Computed values

[r²SCAN+rVV10 with HSE06 band edges] Mg2HgSe3 (space group Cc), Li on Mg's site, site 4a at 0.0 0.25 0.5: N_unpaired (q = +1) = 0.00, N_unpaired (q = 0) = 1, N_unpaired (q = -1) = 0.00
[r²SCAN+U] Ti2O3 (titanium sesquioxide) (space group Immm), (101) surface, outermost layer Ti, subsurface O: perpendicular relaxation of the outermost titanium atoms away from the slab's central plane = -0.28 angstrom
[DFT (r2SCAN)] CoNiAl2 (space group P4/mmm), (100) surface, outermost layer CoNi, subsurface 2 Al and, on the other side, outermost layer 2 Al, subsurface CoNi: average surface energy = 2.70 J/m2, directionally averaged mean tensile surface stress f = 2.5 N/m
[DFT (r2SCAN)] Ni2CoSe4 (space group C2/m): first-neighbor distance r(Ni–Se) = 2.39 angstrom, first-neighbor distance r(Co–Se) = 2.42 angstrom
[DFT (r2SCAN)] TiAu2Zn (space group Fm-3m), (111) surface, outermost layer a half-occupied layer of Zn, subsurface Au: half the trace of the surface stress tensor (tensile positive) = 1.2 N/m
[RPA+ on r²SCAN's orbitals] InGaAs2, vacancy-mediated sulfur diffusion on the arsenic sublattice, ordered zinc-blende, doubly positive (remark: The search reached its limit of time before it had tried every likely hop, so a lower path is likelier than usual; The guest and the vacancy have formal charges of one sign, so they may repel, and be kept together only by the definition; this method missed its lab check): migration energy along the [0 1 0] direction = 2.29 eV
[hybrid DFT (HSE06)] 4H-SiC (space group P63mc), Al on Si's site next to Sc on Si's site: acceptor ionization energy (0/-) = 0.35 eV, charge-state transition level (0/-) under the CBM = 2.79 eV, charge-state transition level (-/2-) referenced to the VBM = 1.12 eV, charge-state transition level (-/2-) under the CBM = 2.02 eV
[r²SCAN with HSE06 band edges] AgZn2GaSe4 (space group I-42m), Ag on Zn's site, in the growth that favours it most: defect formation energy E^f for a mid-gap Fermi level = 0.20 eV
[r²SCAN with HSE06 band edges] c-indium(III) oxide, oxygen vacancy defect (remark: further charges may be stable): charge-state transition level (2+/+) referenced to the VBM = 2.37 eV, charge-state transition level (2+/+) under the CBM = 0.23 eV, charge-state transition level (+/0) referenced to the VBM = 2.56 eV, donor ionization energy (+/0) = 0.03 eV
[r²SCAN+rVV10 with HSE06 band edges] AlSb (aluminum antimonide), aluminum on the antimony site (remark: further charges may be stable): acceptor ionization energy (0/-) = 0.49 eV, charge-state transition level (0/-) under the CBM = 1.27 eV, charge-state transition level (-/2-) referenced to the VBM = 0.98 eV, charge-state transition level (-/2-) under the CBM = 0.78 eV
[DFT (r2SCAN)] C14 TiCr2, (0001) surface, outermost layer a half-occupied layer of Cr, subsurface Ti: half the trace of the surface stress tensor (tensile positive) = 3.4 N/m
[hybrid DFT (HSE06)] Zn(BF4)2 (zinc fluoroborate) (space group C2/c), (100) surface, outermost layer F, subsurface F and BF, from the bulk band edges: electron affinity (EA) = 2.81 eV
[r²SCAN+rVV10 with HSE06 band edges] ZrOTe (space group P4/nmm), fluorine on the oxygen site (remark: further charges may be stable): N_unpaired (q = +1) = 0.00, N_unpaired (q = 0) = 1
[DFT (r2SCAN)] Al0.733Ru0.267As (space group F-43m), random alloy: ΔE_f = -0.31 eV atom⁻¹
[r²SCAN+rVV10] rocksalt europium(II) sulfide (space group Fm-3m), (110) surface, outermost layer a half-occupied layer of EuS, subsurface EuS: sphere-integrated magnetisation of the outermost europium atoms = 6.81 μ_B
[hybrid DFT (HSE06)] KGdPdO3 (space group C2/m), (20-1) surface, outermost layer O, subsurface K, from the bulk band edges: electron affinity (EA) = 2.88 eV
[r²SCAN+rVV10 with HSE06 band edges] InSbS3 (space group Pnma), sulfur on the antimony site: 0–0 transition energy for electron capture starting from charge state 0 = 1.20 eV, Franck–Condon shift for electron capture at charge 0 = 0.42 eV, average phonon energy ⟨ħω⟩ for electron trapping at a defect of charge 0 = 24 meV, lower bound on the Huang–Rhys factor S for electron capture in charge state 0 = 17.7, classical energy barrier to non-radiative electron capture by the defect in charge state 0 = 0.37 eV, emission peak energy for radiative electron capture in charge state 0 = 0.78 eV
[hybrid DFT (HSE06)] NaFeZr2F11 (space group C2/m), (11-1) surface, outermost layer FeF2, subsurface F, from the bulk band edges: ionization potential (IP) = 6.15 eV
[hybrid DFT (HSE06)] monoclinic zirconium dioxide, carbon on the oxygen site adjacent to magnesium on the zirconium site: charge-state transition level (4+/2+) referenced to the VBM = 2.59 eV, charge-state transition level (4+/2+) under the CBM = 2.62 eV, charge-state transition level (2+/0) referenced to the VBM = 3.57 eV, charge-state transition level (2+/0) under the CBM = 1.64 eV, charge-state transition level (0/2-) referenced to the VBM = 3.63 eV, charge-state transition level (0/2-) under the CBM = 1.57 eV
[DFT (r2SCAN)] YbNi4Au (space group F-43m), (100) surface, outermost layer a half-occupied layer of Au, subsurface 2 Ni: perpendicular relaxation of the outermost gold atoms away from the slab's central plane = -0.23 angstrom
[DFT (r2SCAN)] beta-Si3N4 (space group P63/m), vacancy of N next to interstitial H (remark: the host may rearrange around v_N–H_i(0)): charge-state transition level (2+/0) referenced to the VBM = 1.03 eV, charge-state transition level (0/2-) referenced to the VBM = 3.51 eV
[DFT (r2SCAN)] Ti2GeSi (space group P2_1/m), neutral titanium vacancy defect, 2e (0.36, 0.25, 0.69), Ti-rich environment: formation energy before geometry optimization = 3.07 eV, change in net magnetisation = 0.0 μ_B
[r²SCAN with HSE06 band edges] ZnInGaO4 (space group R3m), Nb on Ga's site (remark: further charges may be stable): N_unpaired (q = +2) = 0.00, N_unpaired (q = +1) = 1
[hybrid DFT (HSE06)] HfV2O7 (space group Pa-3), Al on Hf's site (remark: further charges may be stable): acceptor ionization energy (0/-) = 0.86 eV, charge-state transition level (0/-) under the CBM = 3.29 eV
[hybrid DFT (HSE06)] HgCd7Te8 (space group F-43m), Te on Cd's site, site 24g at 0.0 0.25 0.25 (remark: further charges may be stable): 0–0 transition energy for electron capture starting from charge state +1 = 0.87 eV, Franck–Condon shift for electron capture at charge +1 = 0.39 eV, average phonon energy ⟨ħω⟩ for electron trapping at a defect of charge +1 = 15 meV, lower bound on the Huang–Rhys factor S for electron capture in charge state +1 = 26.6, classical energy barrier to non-radiative electron capture by the defect in charge state +1 = 0.14 eV, emission peak energy for radiative electron capture in charge state +1 = 0.48 eV
[r²SCAN+rVV10] InSbSe (space group Pm): first-neighbor distance r(In–Se) = 2.63 angstrom, first-neighbor distance r(In–Sb) = 2.81 angstrom
[hybrid DFT (HSE06)] BaCr2(P2O7)2 (space group P-1), (001) surface, outermost layer O, subsurface PO, from the bulk band edges: electron affinity (EA) = 5.01 eV
[r²SCAN+rVV10] Sr2SeS (space group P4/mmm), (100) surface, ending in half a plane of SrSe over SrS, from the bulk band edges: electron affinity (EA) = 2.35 eV
[hybrid DFT (HSE06)] InP (indium(III) phosphide), zinc on the indium site adjacent to an indium vacancy defect (remark: Zn_In–v_In can rearrange into a lower defect): net spin magnetic moment m_s at defect charge -3 = 1 μ_B
[hybrid DFT (HSE06)] BN (space group F-43m), C on N's site next to O on N's site: association energy for Fermi level at the valence band maximum (positive = bound) = -0.17 eV, association energy for Fermi level in the middle of the gap (positive = bound) = 0.85 eV, association energy for Fermi level at the conduction band minimum (positive = bound) = 0.09 eV, association energy for neutral pair from neutral constituents (positive = bound) = 5.27 eV
[r²SCAN with HSE06 band edges] CuInSiS4 (space group I-4), copper on the indium site (remark: further charges may be stable): N_unpaired (q = 0) = 2, N_unpaired (q = -1) = 1, N_unpaired (q = -2) = 0.00
[r²SCAN+U] cubic iron trifluoride (space group Pm-3m), (110) surface, outermost layer a half-occupied layer of FeF, subsurface 2 F, from the bulk band edges: ionization potential (IP) = 10.84 eV